DFT results

## hexagonal HfPdSn [P63mc, no. 186]
r2SCAN+SOC results
DOS near EF (about ±0.4 eV): 0.221 states/eV per atom